First-principles data

Formula & System & Theory & Remark & ΔBE(Ga 2p) relative to the Ga mean in the defect-free film [eV] \\
\hline
a-InGaZnO4 at a low density of 4.75 g/cm³ & Ga atom (with a share of the trapped electrons; neighbours O at 1.89, 1.90 and 1.91 Å; nearest metal Zn at 2.49 Å; 3.44 Å from the defect) at interstitial H (charge -1; as a hydroxyl; nearest metals In at 2.5 Å, Zn at 2.6 Å, In at 2.8 Å, Zn at 2.8 Å and Zn at 2.8 Å) & HSE06 ΔSCF on r²SCAN geometries & not checked against measurements; a learned potential made the glass; metals trap two of the electrons, and in HSE06 such forms are almost never as stable as charge +1; includes a lasting rearrangement of the glass; without the cell's charged background, about 0.2 eV higher per unit of positive charge & -1.18 \\